Computed values

formula  symmetry  method  energy of formation [eV per atom]
As4TeO7  P-1  r²SCAN+D3(BJ)  -1.04
LaV2Si2C  P4/mmm  vdW-DF3-opt1  -0.65